Simulation summary

According to DFT (PBE), YNbN2S (P-6m2, hexagonal) (remark: doubtful: it includes the strain energy of another functional's geometry) has a formation energy of -1.37 eV/atom.
According to DFT (PBE), InGaAsP (Pmm2, orthorhombic) (SL with (m, n) = (1, 1)) has a density of 4.821 g/cm³, a mean distance to the nearest neighbour of 2.486 Å, a lattice constant a of 4.111 Å, a lattice constant b of 4.138 Å, a lattice constant c of 5.880 Å and a mean distance from Ga to its 4 nearest neighbours of 2.467 Å.
According to SevenNet-l3i5+D3(BJ) (machine-learned potential), InAlO3 (P63/mmc) has a volume of 11.1 Å³/atom.
At the r2SCAN meta-GGA level, HfZrCN (P3m1, trigonal) shows a formation energy of -1.42 eV/atom.
According to SevenNet-l3i5 (machine-learned potential), Pt2NiPdGe4 (P21, monoclinic) (SL with (m, n) = (2, 2)) has a bulk modulus of 128 GPa.
According to r2SCAN meta-GGA, ordered LiBr0.5Cl0.5 (P-3m1, trigonal) (SL with (m, n) = (3, 3)) has a theoretical band gap of 5.92 eV.
According to DFT-LDA, a 2D sheet of VS2 (2L, θ = 180°, S atop V) has a density of states within about 0.2 eV of the Fermi level of 0.958 states/eV per atom and a largest spin moment on one atom of 0.000 μB.
According to PET-OMAD-S (machine-learned potential), Ti2TaVMo2 (Imm2, orthorhombic) (SL with (m, n) = (1, 1)) has a bulk modulus of 171 GPa.
At the DFT (PBEsol) level, CrFeTe2 (Pmmn, orthorhombic) (SL with (m, n) = (2, 2)) shows a density of 7.868 g/cm³, a mean distance to the nearest neighbour of 2.663 Å, a lattice constant a of 4.038 Å, a lattice constant b of 5.457 Å, a lattice constant c of 13.91 Å and a mean distance from Cr to its 8 nearest neighbours of 2.728 Å.
At the DFT (PBEsol) level, SiGe (Pmma) (2 + 2 superlattice) shows a mean distance from Ge to its 4 nearest neighbours of 2.418 Å.
According to vdW-DF-cx, HfTiCN (P3m1, trigonal) has a theoretical band gap of 0.00 eV.
According to PW91, a 2D sheet of SnBiSbTe4 has an ionization potential of 4.88 eV.
According to DFT (PBE), Pt3PdGe4 (Pm, monoclinic) (remark: doubtful: it includes the strain energy of another functional's geometry) has a formation energy of -0.47 eV/atom.
At the PBE+D3 level, a 2D sheet of SnTe2 (parallel-stacked bilayer, Te on top of Te) (remark: doubtful) shows a density of states within about 0.2 eV of the Fermi level of 0.453 states/eV per atom.
At the HSE06 hybrid DFT level, a 2D sheet of C (bilayer, 0° twist, C at the hollow site) shows a theoretical band gap of 0.00 eV.
At the PBE+D3(BJ) level, a 2D sheet of CuI (bilayer, 0° twist, I atop Cu) shows an ionization potential of 4.70 eV.
According to r²SCAN+rVV10, MnCoPtNi (P4mm, tetragonal) has a magnetic moment of 1.72 μB/atom.
According to DFT (PBE), Ta2CuAgS4 (P3m1, trigonal) (SL with (m, n) = (1, 1)) has a density of states within about 0.4 eV of the Fermi level of 0.131 states/eV per atom.
At the DFT-LDA level, a 2D sheet of VSSe (parallel-stacked bilayer, Se on top of Se) shows a magnetic moment of 0.11 μB/atom.
At the PBEsol+D3(BJ) level, a 2D sheet of ordered In0.5Ga0.5Se (180°-twisted bilayer with Se in the hollow position) (remark: doubtful) shows an electron affinity of 4.63 eV.
At the DFT (PBEsol) level, Ta2NbC3 (P-62m, hexagonal) shows a density of states within about 0.4 eV of the Fermi level of 0.740 states/eV per atom.
At the r2SCAN meta-GGA level, Re3Ga (I4/mmm) shows a density of states within about 0.4 eV of the Fermi level of 0.936 states/eV per atom.
According to DFT (PBEsol), ordered BaTe0.5Se0.5 (P4/nmm, tetragonal) (SL with (m, n) = (2, 2)) has a density of 5.133 g/cm³, a mean distance to the nearest neighbour of 3.297 Å, a lattice constant a of 4.800 Å, a lattice constant c of 13.51 Å, a mean distance from Te to its 6 nearest neighbours of 3.425 Å and a mean distance from Se to its 6 nearest neighbours of 3.354 Å.
At the DFT-LDA level, a 2D sheet of ordered In0.5Ga0.5Te (2L, θ = 180°, Te atop In) (remark: doubtful) shows an electron affinity of 4.45 eV.
At the DFT (PBE) level, Cd2SeSO8 (C2/m, monoclinic) (SL with (m, n) = (2, 2)) shows a mean distance from S to its 4 nearest neighbours of 1.496 Å and a mean distance from Se to its 4 nearest neighbours of 1.677 Å.
At the r²SCAN+rVV10 level, a 2D sheet of WS2 (remark: doubtful: it includes the strain energy of another functional's geometry) shows a formation energy of -0.91 eV/atom.
At the HSE06@PBE level, a 2D sheet of GaSe shows an ionization potential of 6.32 eV.
According to HSE06 hybrid DFT, HfSTe (C2/m, monoclinic) has a theoretical band gap of 0.00 eV.
According to PBEsol+D3, In3GaTe2S2 (P3m1, trigonal) has a theoretical band gap of 0.27 eV.
At the HSE06@PBE level, a 2D sheet of ordered GaSe0.5S0.5 (180°-twisted bilayer with S in the hollow position) shows a theoretical band gap of 2.47 eV.
At the DFT (PBEsol) level, NbWRe2P4 (Pmm2, orthorhombic) (SL with (m, n) = (1, 1)) shows a mean distance from Nb to its 6 nearest neighbours of 2.468 Å.
At the HSE06@PBE level, CdHgZn2S2Se2 (P3m1) (1 + 1 superlattice) shows a theoretical band gap of 1.58 eV.